Q: What does HSEsol give for tetragonal IrLaMgGe$_{2}$ in I$\bar{4}$m2 (under uniaxial strain of +2.4% in the [001] direction)?
A: The density of states N(E) averaged over approximately E$_{F}$ ± 0.2 eV is 0.310 states/eV per atom, the elastic strain energy is 5.507 meV atom⁻¹ and the uniaxial tensile stress (negative in compression) is 3.739 GPa.

Task: estimate the MGGAC result for monoclinic CrSi in P2$_{1}$/c (under uniaxial strain of -1% in the [100] direction).
Answer: density of states N(E) averaged over approximately E$_{F}$ ± 0.2 eV 0.563 states/eV per atom

Task: estimate the vdW-DF2 result for Sc5Pt4Li in P4/mmm (-0.8% biaxial strain in the (001) plane).
Answer: density of states N(E) averaged over approximately E$_{F}$ ± 0.2 eV 0.801 states/eV per atom

Task: estimate the mTASK result for tetragonal Pd$_{5}$Pt$_{4}$ in I4/mmm.
Answer: density of states N(E) averaged over approximately E$_{F}$ ± 0.2 eV 1.284 states/eV per atom

Q: What does DFT (LDA) give for tetragonal AlZn$_{7}$Ba$_{2}$ in P$\bar{4}$m2?
A: The density of states N(E) averaged over approximately E$_{F}$ ± 0.2 eV is 0.675 states/eV per atom.

Q: What does DFT (LDA) give for cubic AuLi$_{2}$Sb in F$\bar{4}$3m (under uniaxial strain of -0.75% in the [110] direction)?
A: The density of states N(E) averaged over approximately E$_{F}$ ± 0.2 eV is 0.087 states/eV per atom, the elastic strain energy is 0.139 meV atom⁻¹ and the uniaxial tensile stress (negative in compression) is -0.338 GPa.

Q: What does vdW-DF-cx give for monoclinic NiHfSi$_{3}$ in P2/m (+1.6% equibiaxial strain in (100), other strain components zero)?
A: The density of states N(E) averaged over approximately E$_{F}$ ± 0.2 eV is 0.199 states/eV per atom.

Task: estimate the DFT (LDA) result for rhombohedral Sn$_{2}$InCuO$_{6}$ in R3.
Answer: density of states N(E) averaged over approximately E$_{F}$ ± 0.2 eV 0.731 states/eV per atom

Task: estimate the PBEsol+SOC result for tetragonal Sn$_{2}$SSe in P$\bar{4}$m2.
Answer: density of states N(E) averaged over approximately E$_{F}$ ± 0.2 eV 0.570 states/eV per atom

Q: What does r2SCAN+SOC give for cubic VSrO$_{3}$ in Pm$\bar{3}$m (+6.75% shear deformation between [110] and [001])?
A: The density of states N(E) averaged over approximately E$_{F}$ ± 0.2 eV is 0.295 states/eV per atom, the largest atomic spin magnetic moment is 1.008 μ_B and the maximum magnitude of the site-projected orbital moment is 0.020 μ_B.

Q: What does SCAN give for tetragonal Ba$_{2}$AsVN$_{4}$ in P4mm?
A: The density of states N(E) averaged over approximately E$_{F}$ ± 0.2 eV is 0.174 states/eV per atom.

Q: What does DFT-PBEsol give for face-centered tetragonal In?
A: The density of states N(E) averaged over approximately E$_{F}$ ± 0.2 eV is 0.452 states/eV per atom, the average Fermi velocity is 15.01 10⁵ m/s, the elastic tensor component C$_{11}$ is 42.45 GPa, the elastic tensor component C$_{12}$ is 47.44 GPa, the elastic tensor component C$_{13}$ is 43.16 GPa and the elastic tensor component C$_{33}$ is 43.86 GPa.
Experimentally, it has a C11 of 45.4 GPa (body-centered tetragonal, single crystal, 298 K, adiabatic), a C12 of 40.56 GPa (bct, single crystal, 77 K), a C13 of 41.2 GPa (tetragonal, single crystal) and a C33 of 45.15 GPa (bct, single crystal, 300 K).

Q: What does DFT-PBEsol give for Ba2IrC6 in Fm-3m?
A: The density of states N(E) averaged over approximately E$_{F}$ ± 0.2 eV is 0.886 states/eV per atom.

Task: estimate the MS0 result for cubic SnCrSrBaO$_{6}$ in F$\bar{4}$3m ((001) biaxial strain, ε = +1.5%).
Answer: density of states N(E) averaged over approximately E$_{F}$ ± 0.2 eV 0.363 states/eV per atom, electron spin polarization in an energy window around E$_{F}$ 99.99 % and largest atomic spin magnetic moment 2.065 μ_B

Task: estimate the WC result for trigonal Ga$_{4}$NP$_{2}$As in P3m1.
Answer: density of states N(E) averaged over approximately E$_{F}$ ± 0.2 eV 0.066 states/eV per atom

Q: What does DFT-PBEsol give for Ge7C in Pmm2?
A: The density of states N(E) averaged over approximately E$_{F}$ ± 0.2 eV is 0.071 states/eV per atom.

Task: estimate the DFT-HSE06 result for tetragonal ZrS in P4/nmm (+2% axial strain along [100] at fixed cross-section).
Answer: density of states N(E) averaged over approximately E$_{F}$ ± 0.2 eV 0.490 states/eV per atom and average Fermi velocity 5.988 10⁵ m/s

Task: estimate the DFT-HSE06 result for IrPd2 in I4/mmm (at 4 GPa).
Answer: density of states N(E) averaged over approximately E$_{F}$ ± 0.2 eV 1.084 states/eV per atom and average Fermi velocity 5.209 10⁵ m/s

Task: estimate the DFT (LDA) result for orthorhombic NbZr$_{3}$CN$_{3}$ in Amm2.
Answer: density of states N(E) averaged over approximately E$_{F}$ ± 0.2 eV 0.322 states/eV per atom

Q: What does mBEEF give for InBPSb in Pmmm?
A: The density of states N(E) averaged over approximately E$_{F}$ ± 0.2 eV is 0.427 states/eV per atom.

Task: estimate the DFT-r2SCAN result for tetragonal Al$_{3}$Mn$_{4}$Ta in P4/mmm (remark: doubtful: the run may have ended in a false, metastable or unconverged electronic or spin state).
Answer: density of states N(E) averaged over approximately E$_{F}$ ± 0.2 eV 0.581 states/eV per atom, electron spin polarization in an energy window around E$_{F}$ -57.08 % and largest atomic spin magnetic moment 3.187 μ_B

Q: What does DFT-HSE06 give for VNiSi3 in P2/m (on the lattice of HfNiSi3)?
A: The density of states N(E) averaged over approximately E$_{F}$ ± 0.2 eV is 0.254 states/eV per atom, the electron spin polarization in an energy window around E$_{F}$ is 16.55 % and the largest atomic spin magnetic moment is 2.272 μ_B.

Task: estimate the DFT-HSE06 result for tetragonal AlPd$_{2}$Nb in P4/mmm.
Answer: density of states N(E) averaged over approximately E$_{F}$ ± 0.2 eV 0.430 states/eV per atom and average Fermi velocity 7.276 10⁵ m/s

Task: estimate the DFT-HSE06 result for Co2ZrSi2 in I4/mmm (+3% biaxial strain in the (100) plane).
Answer: density of states N(E) averaged over approximately E$_{F}$ ± 0.2 eV 0.296 states/eV per atom